Relaxed structures from a DFT study of these cases:
- an O vacancy with added NH near the interface of amorphous HfO2 on monolayer WSe2
- an O vacancy near the interface of amorphous HfO2 on monolayer WSe2

They can include metastable forms and reference structures, such as a clean host or a free molecule. Learned potentials proposed many of the starting structures, and made any amorphous part.

A periodic cell (H9Hf50NO103Se32W16, charge -2), relaxed in HSE06+D3(BJ):
211
Lattice="13.1978 0 0 0 11.4296 0 0 0 20.1295" pbc="T T T"
Se 8.683 0.676 1.54
Se 7.003 3.523 1.54
Se 8.67 6.406 1.526
Se 2.047 0.663 1.619
Se 5.341 0.696 1.606
Se 11.985 0.679 1.582
Se 0.416 3.522 1.581
Se 3.682 3.503 1.606
Se 10.346 3.521 1.55
Se 2.048 6.397 1.593
Se 5.316 6.388 1.567
Se 11.983 6.378 1.56
Se 0.424 9.251 1.583
Se 3.675 9.286 1.61
Se 7.028 9.274 1.562
Se 10.337 9.256 1.556
W 5.365 2.605 3.238
W 8.676 2.583 3.186
W 11.963 2.579 3.236
W 0.402 5.431 3.232
W 3.683 5.423 3.228
W 7.024 5.442 3.171
W 10.314 5.438 3.187
W 5.355 8.321 3.194
W 8.673 8.298 3.19
W 11.972 8.281 3.211
W 7.037 11.173 3.211
W 10.321 11.161 3.212
W 2.044 2.567 3.262
W 2.058 8.299 3.252
W 0.406 11.142 3.263
W 3.704 11.161 3.273
Se 7.052 3.56 4.839
Se 5.367 6.397 4.803
Se 8.661 6.391 4.839
Se 10.317 9.238 4.842
Se 7.025 9.252 4.848
Se 2.048 0.667 4.93
Se 5.399 0.701 4.892
Se 8.68 0.695 4.863
Se 11.946 0.677 4.899
Se 0.394 3.54 4.902
Se 3.697 3.532 4.893
Se 10.296 3.549 4.859
Se 2.041 6.383 4.884
Se 11.94 6.382 4.875
Se 0.398 9.228 4.904
Se 3.728 9.238 4.902
H 5.786 6.642 7.011
O 5.438 3.406 7.263
H 9.625 9.635 7.437
H 2.619 5.526 7.453
H 0.301 0.302 7.617
O 3.419 6.011 7.683
O 0.051 10.803 7.742
O 0.895 2.051 7.798
O 10.975 2.556 7.806
O 5.985 6.316 7.893
H 10.058 10.094 7.854
Hf 5.96 1.68 8.123
O 8.377 7.595 8.114
O 3.949 0.904 8.245
O 2.776 9.368 8.161
N 7.952 1.3 8.38
O 13.143 5.03 8.438
O 1.044 7.635 8.57
Hf 12.661 3.175 8.666
Hf 4.965 4.671 8.708
O 11.928 8.54 8.898
O 5.936 11.14 9.049
Hf 2.372 1.861 9.079
O 3.135 3.773 9.133
O 10.696 6.298 9.052
Hf 3.016 7.517 9.081
Hf 0.598 9.584 9.145
Hf 9.779 1.957 9.2
Hf 9.93 8.162 9.26
O 4.948 8.517 9.323
Hf 4.01 10.452 9.302
Hf 6.908 7.434 9.409
O 8.812 3.718 9.65
Hf 12.725 6.647 9.565
O 5.771 2.903 9.723
O 9.858 11.236 9.749
O 2.059 11.384 9.83
O 8.122 9.209 9.937
Hf 7.778 11.233 9.861
O 6.478 5.448 10.161
O 4.041 6.009 10.217
O 11.688 1.409 10.287
O 0.853 2.899 10.26
O 11.466 3.787 10.388
Hf 9.96 5.162 10.622
O 1.603 6.204 10.649
O 2.266 9.023 10.604
O 8.809 7.003 10.773
O 13.015 10.598 10.935
Hf 7.281 3.309 11.005
Hf 2.358 4.337 11.007
O 8.328 1.422 11.132
O 3.177 2.093 11.119
O 13.136 8.055 11.169
O 10.485 8.993 11.23
Hf 11.12 11.147 11.328
O 11.564 6.131 11.434
O 4.249 10.749 11.385
O 6.383 7.837 11.586
O 7.034 10.489 11.73
Hf 12.608 2.66 11.805
Hf 1.656 11 11.848
Hf 5.237 6.074 11.855
Hf 8.448 8.762 12.048
O 8.852 4.303 12.129
Hf 1.723 7.726 12.11
O 6.257 1.931 12.337
Hf 4.366 1.264 12.424
O 0.873 4.21 12.411
O 3.774 4.668 12.384
O 6.341 4.459 12.52
O 3.809 7.794 12.482
Hf 11.697 7.707 12.632
Hf 5.289 9.364 12.586
O 0.74 1.237 12.681
O 11.257 1.243 12.775
O 9.368 10.689 12.898
Hf 7.613 0.53 13.113
O 1.353 9.483 13.172
O 2.918 0.174 13.368
O 11.742 3.718 13.352
O 9.757 8.11 13.548
O 0.45 7.052 13.563
O 5.582 11.298 13.63
O 7.16 8.94 13.714
O 11.942 9.54 13.713
O 8.554 2.248 13.836
Hf 7.862 4.231 13.914
O 3.672 2.474 13.989
O 5.256 6.312 14.048
Hf 13.186 5.044 14.105
O 8.008 6.232 14.099
O 11.431 6.236 14.157
Hf 10.521 2.385 14.266
Hf 4.308 4.355 14.391
Hf 1.856 1.55 14.453
O 2.739 5.588 14.614
O 4.824 8.997 14.626
Hf 10.26 10.014 14.751
O 0.655 3.128 14.851
O 6.253 3.881 15.078
Hf 6.642 7.536 15.056
Hf 0.356 9.411 15.09
O 7.666 11.373 15.129
O 9.604 4.273 15.163
Hf 9.756 6.52 15.163
Hf 3.525 7.297 15.231
O 10.201 0.634 15.339
O 1.209 11.26 15.463
Hf 5.628 10.742 15.557
O 2.109 8.623 15.765
O 10.157 8.376 15.978
O 11.489 2.593 16.12
O 13.134 5.188 16.136
O 11.909 10.302 16.079
O 7.948 6.882 16.438
O 5.205 7.108 16.398
O 2.269 2.093 16.483
O 4.233 3.971 16.524
O 6.06 1.165 16.647
O 6.662 9.372 16.618
O 12.985 7.996 16.761
O 4.016 11.097 16.819
Hf 8.293 0.797 16.934
O 8.126 2.874 16.898
Hf 0.227 3.236 16.898
Hf 6.188 3.397 17.062
O 10.181 5.861 17.112
O 2.97 6.609 17.075
Hf 11.383 0.585 17.164
Hf 10.091 3.743 17.267
O 9.574 10.646 17.277
Hf 1.935 0.176 17.411
O 0.072 1.205 17.614
Hf 1.702 8.023 17.811
Hf 10.724 8.962 17.835
Hf 12.386 6.172 17.86
O 9.963 1.718 18.01
O 6.448 5.151 18.039
Hf 3.209 3.132 18.072
O 11.9 4.143 18.156
Hf 4.738 6.493 18.214
Hf 8.149 6.439 18.306
O 1.386 9.966 18.299
Hf 5.081 0.52 18.417
O 1.42 3.788 18.361
O 7.28 0.079 18.544
O 8.848 8.377 18.647
Hf 7.065 9.452 18.557
O 5.219 2.591 18.661
O 11.746 10.561 18.738
O 3.111 1.151 18.79
O 8.992 4.593 18.938
O 0.804 6.641 18.86
O 6.452 7.508 18.908
O 11.309 7.463 18.908
O 3.617 8.096 18.939
H 12.693 10.409 18.892
O 3.626 4.986 19.138
H 2.707 5.299 19.216
H 4.12 8.923 19.155
O 5.256 10.11 19.18
H 8.456 4.005 19.478
